Simulation summary

| crystal | space group | theory | result |
|---|---|---|---|
| SrRhCuIn | R3m, rhombohedral | DFT-r2SCAN | In quadrupolar coupling constant C$_{Q}$ (absolute value) 420 MHz; In NQR frequency ν$_{NQR}$ (highest line) 70.0 MHz |
| Sr2PtAl7 | P-4m2 | DFT-r2SCAN | DOS at the Fermi level 0.34 per eV per atom |